gamma-AlTi (P4/mmm); PET-OMat-S (machine-learned potential); polycrystalline shear modulus in the Voigt-Reuss-Hill approximation: 62.18 GPa; polycrystalline Young's modulus (Hill): 157.0 GPa; C11: 181.2 GPa; C12: 62.26 GPa; C13: 90.26 GPa; C33: 144.7 GPa [lab value: AlTi (γ, P4/mmm): shear modulus 70.1 GPa, Young's modulus 170 GPa (approximate value)]
GePd2Pt2Si (P3m1), 2 + 2 superlattice; DFT-PBEsol; DOS within ~0.4 eV of E_F: 0.319 states/eV per atom
AgCo2Sn (P4/mmm); RPA@PBEsol (remark: doubtful: it includes the strain energy of another functional's geometry); E_form: 0.2 eV/atom
PdPtV (Pmmn), 2 + 2 superlattice; WC; DOS within ~0.4 eV of E_F: 0.786 states/eV per atom
Ir4SiSnZr2 (Amm2), 1 + 1 superlattice; DFT-r2SCAN; mass per unit volume: 13.44 g/cm3; ⟨d_NN⟩: 2.613 Å; unit-cell edge length a: 7.249 Å; b-axis lattice constant: 3.437 Å; c: 10.89 Å; average distance between Si and its 9 nearest neighbours: 2.678 Å
Al2Ta3Zr3 (R32); MACE-MPA-0 (machine-learned potential); polycrystalline shear modulus in the Voigt-Reuss-Hill approximation: 50.88 GPa; polycrystalline Young's modulus (Hill): 134.6 GPa; C11: 195.3 GPa; C12: 92.52 GPa; C13: 94.47 GPa; C33: 182.3 GPa
ordered Ta2.5Nb2.5Mn (Pmmm), 1 + 1 superlattice; MS-PBEl (remark: doubtful: it includes the strain energy of another functional's geometry); E_form: 0.0 eV/atom
AgAuCuS2 (P4/mmm), 1 + 1 superlattice; MS0; average volume per atom: 20 Å3/atom
BiRh2S2Sb (P21), 4 + 4 superlattice; DFT-r2SCAN (remark: doubtful); m_h* (harmonic average over directions): 0.419 m_e
Fe2Ni2V (C2/m); vdW-DF2 (remark: not the ground state; doubtful); net spin moment: 0.6 μB per atom
AsRbZn (P63/mmc); DFT-PBEsol (remark: doubtful: the gap is so narrow that the bands may be inverted); m_h* (harmonic average over directions): 0.065 m_e
CoFeGeRu (P3m1), 3 + 3 superlattice; PBEsol+DMFT; largest local d moment surviving at long times in the paramagnet: 2.726 Bohr magnetons; instantaneous d-shell moment (maximum over sites): 2.905 Bohr magnetons
GaMnSm (P4/nmm); DFT-PBEsol; net spin moment: 2.9 μB per atom
Fe4TaZn (F-43m); PBEsol+DMFT; largest local d moment surviving at long times in the paramagnet: 0.844 Bohr magnetons; instantaneous d-shell moment (maximum over sites): 1.927 Bohr magnetons; ratio of the quasiparticle effective mass to the band mass: 2.168
Al2Mg4NiPd (P-3m1), 2 + 2 superlattice; MACE-MPA-0 (machine-learned potential); polycrystalline shear modulus in the Voigt-Reuss-Hill approximation: 42.25 GPa; polycrystalline Young's modulus (Hill): 106.5 GPa; isotropic Poisson ratio (VRH): 0.261; polycrystalline longitudinal elastic wave velocity v_l: 5.901 km s⁻¹; polycrystalline shear wave velocity: 3.356 km s⁻¹; θ_D from elastic constants: 427.8 K
Hf4V (C2/m); BEEF-vdW; calculated E_gap: 0.0 eV